First-principles data

| Compound | Symmetry | System | Functional | Remark | net magnetic moment μ [μ_B/atom] |
|---|---|---|---|---|---|
| MoFe3 | #63 | - | DFT-LDA | - | 1.30 |
| CaMgMnGa2 | P4/mmm | - | DFT (PBEsol) | - | 0.12 |
| ZnCdMnNbO6 | P1 | spins alternating (010) planes | DFT (PBEsol) | - | 0.00 |
| Ba3Mn2FeO9 | #156 | (0001) biaxial strain, ε = -0.75% | DFT (PBEsol) | - | 0.27 |
| NbNi7 | #225 | - | DFT-LDA | - | 0.00 |
| Rb2VCl2Br4 | #139 | parallel magnetic moments | DFT-LDA | - | 0.11 |
| MnPd3Zn4 | P4/mmm | +1% biaxial strain in the (001) plane | r2SCAN meta-GGA | - | 0.41 |
| FeNi9Zn2 | #123 | - | TM | - | 0.60 |
| FeCuSbAsS6 | #146 | - | r2SCAN-L | - | 0.09 |
| NpSi3 | #123 | (001) biaxial strain, ε = +0.8% | HSE06 hybrid DFT | - | 0.00 |
| KGdTe2 | #166 | ε_[1-100] = +1%, uniaxial | DFT (PBEsol) | - | 1.75 |
| Sr2MnMoO6 | #87 | - | vdW-DF-cx | doubtful | 0.17 |
| ZrVSi2O7 | C2 | spins ferromagnetic | HSE06 hybrid DFT | - | 0.27 |
| ReRuFeAl | F-43m | - | optPBE-vdW | - | 0.43 |
| Fe2PtNiN | #123 | at p = 15 GPa | DFT (PBEsol) | - | 1.17 |
| L21 MnPd2In | - | (001) biaxial strain, ε = +3% | HISS | - | 1.20 |